{"formula": "AuYS2", "sg": "P2/m", "xc": "DFT-PBEsol", "largest normal-mode wavenumber at the simulation cell's Brillouin-zone center [cm-1]": 338.6}